First-principles data

Al-substituting Cu at the [001] symmetric tilt Σ5 (310) grain boundary in CsCl-type RuAl, solute on the Al site 0.9 Å away from the interface plane, boundary area of 0.84 nm² per solute atom by r2SCAN meta-GGA (remark: not checked against measurements) → energy of the segregated solute minus that of the solute on a substitutional site in bulk RuAl -0.51 eV